Formula & Space group & Case & Theory & Remark & WF [eV] \\
\hline
V4W5 & C2/m & (010) surface, 8.6 Å film & r2SCAN & - & 4.84 \\
SrCaAu2Ga2(11-20) & No. 164 & film 9.1 angstroms in thickness & r2SCAN & - & 3.32 \\
LiCrSe2(11-20) & No. 166 & film 7.3 angstroms in thickness & PBEsol & - & 4.58 \\
MoCo2Pt & I-4m2 & (100) surface, 5.5 Å film & BLYP & - & 4.09 \\
Ta2Se & - & neutral Ta vacancy (13-fold site) in a sheet, 54 atoms per supercell & optB88-vdW & doubtful & 4.12 \\
Mg4PdAu2 & - & thin (0001)-oriented layer, film thickness ~15 Å, plane indexed on the ordered lattice, Cd replacing the outermost Mg atoms & HSE06 & - & 3.93 \\
LiInSe2 & R-3m & (10-10) surface, 9.0 Å film & PBEsol & - & 5.33 \\
Zr2Sn3S5Se5 & No. 8 & ultrathin sheet, number of layers: 2 & rVV10 & - & 6.13 \\
PtSe4 & - & Ir on the Pt site in a sheet, substitution level 1/4 & N12 & - & 4.77 \\
HfCrSi(001) & No. 62 & film 11.7 angstroms in thickness & PBEsol & - & 4.27 \\
AgAuCuSn & - & (010) film, about 9 Å thick (on the ordered crystal's own axes) & PBEsol & - & 4.58 \\
NaTaOCl4 & - & neutral Na vacancy in a sheet, 28 atoms per supercell & r2SCAN & - & 8.17 \\
InSbTe4(100) & No. 12 & film 11.1 angstroms in thickness & r2SCAN & - & 5.13 \\
LaSc2Ga2(100) & No. 139 & film 6.6 angstroms in thickness & r²SCAN+SOC & - & 3.21 \\
Mo2Se3Te & - & As substituting for Se (site 2 of 3) in a sheet, 1 in 18 & HSE06 & doubtful & 5.65 \\
TiCrC(11-20) & No. 160 & film 8.9 angstroms in thickness & LDA & - & 3.35 \\
InAlS3 & - & Cl on the S site (site 1 of 3) in a sheet, substitution level 1/24 & LDA & doubtful & 4.73 \\
RbMo3Se3 & P63/m & (10-10) surface, 8.0 Å film & MGGAC & - & 3.21 \\
Mg3YCu3(0001) & No. 176 & film 6.5 angstroms in thickness & SOGGA & - & 3.67 \\
TaNbW4 & P-3m1 & (10-10) surface, 11.7 Å film & LDA & - & 4.08 \\
CsUAuTe3(110) & No. 63 & film 12.5 angstroms in thickness & LDA & - & 4.18 \\
LaYBiTe(11-20) & No. 160 & film 6.7 angstroms in thickness & PBEsol & - & 3.35 \\
CaRuCuSi2 & - & thin (100)-oriented layer, approximately 8 Å thick, with Sr on the outermost Ca sites & LDA & - & 3.83 \\
ScIrBi(110) & No. 216 & film 11.3 angstroms in thickness & LDA & - & 4.05 \\